Computed values

- substrate-free Hf0.5Zr0.5O2 film with a thickness of 5 cation layers, cut parallel to the (111) plane of the polar Pca21 crystal, [001] polar axis, Hf and Zr on alternating atomic planes, HCl adsorbed on both surfaces at 1 per 45 Å² each: one-shot HSE06 on r2SCAN+rVV10 orbitals and geometries (remark: not checked against measurements; sensitive to the arrangement of H) change in ionisation energy from the bare film (from the bulk band edge, mean of both faces) 0.92 eV
- gas-phase adduct of Ru(C6H6) with NH3 preceding oxidative addition to form RuH(C6H6)(NH2), S = 1: ωB97M-V//ωB97X-D3(BJ) (ωB97X-V for some structures) (remark: not checked against measurements) enthalpy at 298 K relative to the separated reactants -91.1 kJ/mol
- Au [Fm-3m, no. 225], free-standing [100] nanowire (d = 0.57 nm), 6 atoms per unit cell, T = 300 K, transport along the wire axis: r²SCAN (remark: not checked against measurements; partly reconstructed from the ideal cut) ballistic conductance 3.00 G₀, ballistic conductance per cross-sectional area 0.910 ×10¹⁵ S/m², ratio to the bulk's ballistic conductance per area 1.05, ratio to the bulk's conductivity (at the same constant relaxation time) 1.08
- AlN [P6_3mc, no. 186], struck N lattice atom, wurtzite, PKA bonded to 4 Al, 192-atom supercell at 0 K, launched toward a bonded neighbor about 3° off that bond axis, 3° from the direction to a bonded neighbor, 71° from the c axis, impact parameter 0.1 Å with the Al atom 1.9 Å ahead, single trajectory at a PKA energy of 39.1 eV: r²SCAN (remark: not checked against measurements) potential energy over the perfect crystal's (at the trajectory's highest frame) 28.75 eV